Calculated properties

Crystal  System  Functional  Remark  Result
dissociation of adsorbed AlH2Cl into adsorbed AlH2 and Cl on the Al/Ni-terminated NiAl(110) surface  -  rev-vdW-DF2  this method puts whole depositions too far uphill  reaction energy at infinite separation of the adsorbed species 0.48 eV
amorphous InGaZnO4 generated with a cooling rate of 270 K/ps  Ga atom (bonded to 4 O at 1.82 to 1.86 Å), non-defective cell, melt-quench realization 6  HSE06 on r²SCAN geometries  such values missed their lab check; a learned potential made the glass  ⁷¹Ga quadrupole coupling C_Q (eQV_zz/h) 12.2 MHz
free-standing (001) slab of polar orthorhombic (Pca21) Hf0.5Zr0.5O2 with 6 cation layers  c is the polar axis, cation planes alternate between Hf and Zr, top and bottom surfaces each gain 1 NH3 per cell (26 Å²), face names follow the as-cut polarization  LDA on r²SCAN+rVV10 geometries  not checked against measurements; the film left that phase as it relaxed, and what it became depends on the search; rough, as the bare film leaves this phase  total-energy change on adsorption per NH3 added to the pristine slab (negative if stabilizing) -1.961 eV
gas-phase reaction Ru(EtCp)2 + Si(NH2)4 → Ru(NHSi(NH2)3)(EtCp) + EtCpH  second reactant: a molecular model of an amino group; surface modeled: silicon nitride; EtCpH: 1-ethylcyclopentadiene  ωB97X-D3(BJ)  -  Ru–C interatomic distance for the bond that reacts in the first reactant 2.16 Å; first-reactant Mayer bond order for the Ru–C bond that undergoes reaction 2.42; Hirshfeld partial charge on the Ru atom of the first reactant 0.30 e; H–N bond length (reacting bond, second reactant) 1.01 Å; MBO of the reacting H–N bond in reactant 2 0.95
(NH)_Te in free-standing monolayer 2H-MoTe2  -  r²SCAN+rVV10  -  most stable charge state for EF at midgap 0.00 e
an extra Pb atom in fluorosilicate glass (SiOF) with 7% F  charge +1, mean over cells' lowest sites  r2SCAN  this method missed its lab check; the glass is a bond-switching model  d_min(Pb–X), X = any neighbouring atom 2.65 Å
indium phosphide (InP)  interstitial Li (Li_{i})  r²SCAN+rVV10 with HSE06 band edges + a hydrogenic model with r²SCAN's band mass  a lower state may be missing  transition level ε(+1/0) measured from the VBM 1.41 eV; transition level ε(+1/0) measured down from the CBM 0.01 eV
adsorbed Ti cluster of size n = 5 on Ta(110)  no chemical reaction with the support  PBEsol  the same calculation in r2SCAN+rVV10 missed its lab check  energy of the heaped or upright form less the flat-lying form 1.53 eV
anatase-phase TiO2 with 1 Ti replaced by La and 1 O replaced by F in a cell of 16 formula units  minimum-energy configuration among those sampled, fully optimized, Pm symmetry, axes as in undistorted anatase, ordered a ≤ b  PBEsol on r²SCAN+rVV10 geometries  not checked against measurements  average titanium Born charge along a 6.34 e; average Born effective charge of Ti along the b axis 6.21 e; mean Ti Born charge Z* parallel to the c axis 5.50 e; average lanthanum Born charge along a 4.70 e; average Born effective charge of La along the b axis 3.85 e; mean La Born charge Z* parallel to the c axis 4.83 e
splitting off of C from adsorbed CNH2, leaving adsorbed NH2, on Si-terminated tetragonal MoSi2(112)  -  rev-vdW-DF2  this method missed its lab check  transition-state energy relative to the adsorbed reactant 1.10 eV
reaction of adsorbed Mo(NH)Cl4 to form adsorbed Mo(HCl)NCl3 at the molybdenum/nitrogen-terminated (001) face of beta-phase Mo2N  -  harmonic transition-state theory on r²SCAN+rVV10//rev-vdW-DF2  the same calculation in rev-vdW-DF2 missed its lab check on barriers; no saddle was found on the path  lg(k_fwd/s⁻¹) at 200 °C -2.1; lg(k_fwd/s⁻¹) at 300 °C 1.0; lg(k_fwd/s⁻¹) at 400 °C 3.2
reaction of [Ge(C4H4O6)(OH)2(H2O)] with H2O in water to give [Ge(C4H4O6)(OH)3(H2O)]⁻ and H⁺  ligand, in any protonation state: L-tartrate  PBE0-D3(BJ)/SMD//B3LYP-D4 with no outer waters and a literature proton hydration energy  the same calculation in ωB97M-V/SMD missed its lab check; the method's mean absolute error on like measurements is 4.1 log units  pKa value at 25 °C 3.8